Calculated properties

compound  space group  system  theory  remark  result
β-Si3N4  -  carbon dopant on a nitrogen site, 2c (on the threefold axis) N site, charge -1, no free-carrier scattering, 1e20 defects/cm³, averaged over directions  PBEsol (partly with r²SCAN force constants) + T-matrix and Boltzmann transport  the same calculation in r2SCAN missed its lab check on dopants that give free carriers; the defect's scattering is probably a little low; the change in the bonds probably reaches beyond the atoms calculated; this method makes the pure crystal's conductivity far too high  lattice thermal conductivity κL at 300 K including only the force-constant perturbation of the defect 139 W/(m K)
4H-SiC  -  tin dopant on a carbon site, 4H polytype, hexagonal (h) C site, charge +1, 1 unpaired electron, no free-carrier scattering, averaged over directions  HSE06 (partly with r²SCAN force constants) + T-matrix and Boltzmann transport  the same calculation in r2SCAN missed its lab check on dopants that give free carriers; the defect's scattering is probably a little low; leaves out scattering by the defect's spin or reorientation; rough, as its electronic state depends on the k-points  phononic thermal conductivity at 300 K with 1 × 10¹⁷ defects per cubic centimeter 464 W/(m K); phonon thermal conductivity at 300 K and a defect density of 1 × 10¹⁸ cm⁻³ 419 W/(m K); κ_lat(300 K) at a defect concentration of 1×10¹⁹ cm⁻³ 289 W/(m K); lattice contribution to the thermal conductivity at 300 K with 1 × 10²⁰ defects per cm³ 120 W/(m K)
ZnO  -  erbium dopant on a zinc site, charge +1, no free-carrier scattering, 1e20 defects/cm³  PBEsol (partly with r²SCAN force constants) + T-matrix and Boltzmann transport  the same calculation in r2SCAN missed its lab check on dopants that give free carriers; the defect's scattering is probably a little low  κL (⊥ c, 300 K) 25.8 W/(m K); κph(300 K) along c 26.8 W/(m K)
ZnInGaO4  R3m, #160  antimony dopant on a gallium site, ordered model, neutral, 1e20 defects/cm³, averaged over directions  HSE06 (partly with r²SCAN force constants) + T-matrix and Boltzmann transport  the same calculation in r2SCAN missed its lab check; the real, disordered material conducts heat much less well  κL (300 K, boundary MFP 20 nm) 4.75 W/(m K); κL (300 K, boundary MFP 100 nm) 7.38 W/(m K); κL (300 K, boundary MFP 1000 nm) 11.2 W/(m K)